## CoNiGeSi in P21, +1.2% uniaxial strain along [010]
GGA-PBE results
longest Co–neighbour distance in the first coordination sphere: 2.883 Å
⟨ε⊥⟩: -0.387 %

## Fe3Co2Ni in P2/m, +2% biaxial strain in the (100) plane
GGA-PBE results
longest Co–neighbour distance in the first coordination sphere: 2.971 Å
lattice strain Δd/d0 of the (100) planes: -1.605 %

## CoNiSi4 in C2/m, +1% biaxial strain in the (001) plane
LDA results
longest Co–neighbour distance in the first coordination sphere: 2.310 Å
lattice strain Δd/d0 of the (001) planes: -0.982 %

## CoFe7 in P2/m, monoclinic, +0.8% (100) biaxial strain
GGA-PBE results
longest Co–neighbour distance in the first coordination sphere: 2.471 Å
lattice strain Δd/d0 of the (100) planes: -0.564 %

## Co3Fe in Cmmm, orthorhombic
GGA-PBEsol results
longest Co–neighbour distance in the first coordination sphere: 2.478 Å

## PtCo3Fe4 in Cmmm, orthorhombic, +2% strain applied along the [010] axis
GGA-PBE results
longest Co–neighbour distance in the first coordination sphere: 2.496 Å
⟨ε⊥⟩: -0.935 %

## Ni2PdCo in C2/m, monoclinic, -1% strain applied along the [100] axis
GGA-PBE results
longest Co–neighbour distance in the first coordination sphere: 2.604 Å
⟨ε⊥⟩: 0.292 %

## Co2GeSi in P21, -1% uniaxial strain along [001]
GGA-PBE results
longest Co–neighbour distance in the first coordination sphere: 2.878 Å
⟨ε⊥⟩: 0.284 %

## PdCo in C2/m, monoclinic, +1% (100) biaxial strain
GGA-PBE results
longest Co–neighbour distance in the first coordination sphere: 2.932 Å
lattice strain Δd/d0 of the (100) planes: -0.746 %

## NiCoRu in P21/m, monoclinic, +1.5% (100) biaxial strain
GGA-PBEsol results
longest Co–neighbour distance in the first coordination sphere: 2.594 Å
lattice strain Δd/d0 of the (100) planes: -0.982 %

## Fe7Co5Ni2 in P2/m, -1% biaxial strain in the (001) plane
GGA-PBEsol results
longest Co–neighbour distance in the first coordination sphere: 2.836 Å
lattice strain Δd/d0 of the (001) planes: 1.277 %

## dicobalt germanide in Pnma, orthorhombic, -2% (010) biaxial strain
GGA-PBEsol results
longest Co–neighbour distance in the first coordination sphere: 2.742 Å
lattice strain Δd/d0 of the (010) planes: 1.943 %